Calculated properties

With DFT (PBE), we obtain for Al6 Ta1 Ti1 (P4/mmm) a modulus of elasticity in shear of 98 GPa and an E of 230 GPa.
With r2SCAN meta-GGA, we obtain for Ce1 Cu1 Li1 P2 (P3m1) a modulus of elasticity in shear of 49 GPa and an E of 123 GPa.